r2SCAN molecular dynamics run on bare W(100), one impact of a neutral 8 eV He atom, incident along the normal, on a line that passes 1.18 Å from W at the top and 1.37 Å from W 1.5 Å below the top, slab at 0 K, depths below the host's highest atom, negative above it (remark: one trajectory, not a mean) finished: slab KE at t = 100.5 fs = 0.27 eV
r2SCAN molecular dynamics run on adsorbate-free Pt(111), one impact of a neutral 4 eV Xe atom, angle to normal: 45°, impact parameters: 0.44 Å and 1.89 Å (two top-layer Pt atoms), slab temperature: 0 K, depth origin: topmost host atom, positive downward (remark: one trajectory, not a mean) finished: slab KE at t = 167.4 fs = 0.55 eV, slab KE at t = 173.4 fs = 0.60 eV, slab KE at t = 245.4 fs = 0.45 eV, slab KE at t = 281.4 fs = 0.45 eV, slab KE at t = 317.4 fs = 0.59 eV, slab KE at t = 389.4 fs = 0.77 eV
r2SCAN molecular dynamics run on adsorbate-free buckled-dimer Si(100)-p(2×2) surface, one impact of a neutral 25 eV He atom, normally incident, aimed 1.79 Å from a top-layer Si atom and 0.84 Å from one 1.4 Å deep, substrate temperature 0 K, depths relative to the highest substrate atom, negative above it (remark: one trajectory, not a mean) finished: slab KE at t = 12.4 fs = 0.80 eV, slab KE at t = 14.8 fs = 1.37 eV, slab KE at t = 47.7 fs = 5.09 eV, slab KE at t = 55.9 fs = 6.79 eV, slab KE at t = 142.7 fs = 8.45 eV, slab KE at t = 252.4 fs = 6.66 eV
r2SCAN molecular dynamics run on (0001)-oriented graphite, one impact of a neutral 14 eV Ar atom, angle to normal: 60°, impact parameters: 1.38 Å and 1.31 Å (two top-layer C atoms), slab temperature: 0 K, depth origin: topmost host atom, positive downward (remark: one trajectory, not a mean) finished: slab KE at t = 177.8 fs = 2.72 eV
r2SCAN molecular dynamics run on pristine (-111) facet of m-HfO2, one impact of a neutral 35 eV Ar atom, incident along the normal, aimed at a point 0.1 Å from the highest atom, which is O, on a line that passes 0.10 Å from O at the top and 1.82 Å from Hf 0.9 Å below the top, slab at 0 K, depths below the host's highest atom, negative above it (remark: one trajectory, not a mean) finished: slab KE at t = 1 fs = 0.00 eV, slab KE at t = 6 fs = 0.00 eV, slab KE at t = 11 fs = 0.05 eV, slab KE at t = 16.5 fs = 2.17 eV, slab KE at t = 20.5 fs = 8.87 eV, slab KE at t = 26.1 fs = 13.85 eV